monoclinic gallium oxide, O–Si complex (O_i–Si_Ga), charge 0, spin 1/2, on the Ga site with 4 O at a mean 1.84 Å, about C1 symmetry, nucleus: Ga with 6 O at 1.93 to 2.10 Å, 2.49 Å from the atom with the most spin / DD-PBE0 on HSE06 geometries (remark: this charge is never the stable one) / e²qQ/h for ⁶⁹Ga: 21.1 MHz / local spin population from Voronoi analysis: -0.007 electrons